First-principles data

formula, symmetry, method, result
(H3O)NO3·2H2O, P212121, r²SCAN+rVV10, N-site Vzz 0.30 ×10²¹ V/m²; N quadrupolar asymmetry parameter ηQ 0.87; modulus of the nitrogen nuclear quadrupole coupling e²Qq/h 0.146 MHz; max. NQR freq. (N) 0.141 MHz
monoclinic Rb2TlYF6, P2_1/c, DFT (r2SCAN), Y-site Vzz 1.67 ×10²¹ V/m²; Y quadrupolar asymmetry parameter ηQ 0.11
monoclinic K3Y2CrSe6, C2/m, r²SCAN+rVV10, Y-site Vzz 2.24 ×10²¹ V/m²; Y quadrupolar asymmetry parameter ηQ 0.01; Cr-site Vzz -0.40 ×10²¹ V/m²; Cr quadrupolar asymmetry parameter ηQ 0.23; modulus of the chromium nuclear quadrupole coupling e²Qq/h 1.45 MHz; max. NQR freq. (Cr) 0.733 MHz
tetragonal Hg-1201, P4/mmm, r²SCAN+U, Ba-site Vzz 5.14 ×10²¹ V/m²; Ba quadrupolar asymmetry parameter ηQ 0.00; modulus of the barium nuclear quadrupole coupling e²Qq/h 29.3 MHz; max. NQR freq. (Ba) 14.7 MHz; Cu-site Vzz -5.64 ×10²¹ V/m²; Cu quadrupolar asymmetry parameter ηQ 0.00
hexagonal Cs4RbKAs2, P-6m2, r²SCAN+rVV10, Rb-site Vzz 10.4 ×10²¹ V/m²; Rb quadrupolar asymmetry parameter ηQ 0.00; modulus of the rubidium nuclear quadrupole coupling e²Qq/h 33.5 MHz; max. NQR freq. (Rb) 16.8 MHz; K-site Vzz 4.11 ×10²¹ V/m²; K quadrupolar asymmetry parameter ηQ 0.00
trigonal ScTiBe2Si2, P-3m1, DFT (r2SCAN), Si-site Vzz 1.19 ×10²¹ V/m²; Si quadrupolar asymmetry parameter ηQ 0.00
Sc5Ni4Pd, P4/mmm, DFT (r2SCAN), Pd-site Vzz -0.81 ×10²¹ V/m²; Pd quadrupolar asymmetry parameter ηQ 0.00; modulus of the palladium nuclear quadrupole coupling e²Qq/h 12.9 MHz; max. NQR freq. (Pd) 3.87 MHz
monoclinic AgInGa4Te8, C2, r²SCAN+rVV10, Ag-site Vzz -0.91 ×10²¹ V/m²; Ag quadrupolar asymmetry parameter ηQ 0.03; In-site Vzz -1.42 ×10²¹ V/m²; In quadrupolar asymmetry parameter ηQ 0.95; modulus of the indium nuclear quadrupole coupling e²Qq/h 26.5 MHz; max. NQR freq. (In) 4.07 MHz
tetragonal MgRuBi, P4/nmm, DFT (r2SCAN), Mg-site Vzz 0.35 ×10²¹ V/m²; Mg quadrupolar asymmetry parameter ηQ 0.00; modulus of the magnesium nuclear quadrupole coupling e²Qq/h 1.66 MHz; max. NQR freq. (Mg) 0.499 MHz; Ru-site Vzz 1.76 ×10²¹ V/m²; Ru quadrupolar asymmetry parameter ηQ 0.00
monoclinic YAuSe2, Pc, DFT (r2SCAN), Y-site Vzz 5.47 ×10²¹ V/m²; Y quadrupolar asymmetry parameter ηQ 0.01
cubic Pb2HoAl3O8, Pn-3m, DFT (r2SCAN), Pb-site Vzz -40.1 ×10²¹ V/m²; Pb quadrupolar asymmetry parameter ηQ 0.00; Al-site Vzz -2.00 ×10²¹ V/m²; Al quadrupolar asymmetry parameter ηQ 0.65; modulus of the aluminum nuclear quadrupole coupling e²Qq/h 7.10 MHz; max. NQR freq. (Al) 1.99 MHz
monoclinic La2Cr2C2N, C2/m, DFT (r2SCAN), La-site Vzz -12.2 ×10²¹ V/m²; La quadrupolar asymmetry parameter ηQ 0.71; modulus of the lanthanum nuclear quadrupole coupling e²Qq/h 60.8 MHz; max. NQR freq. (La) 12.3 MHz; Cr-site Vzz -3.52 ×10²¹ V/m²; Cr quadrupolar asymmetry parameter ηQ 0.47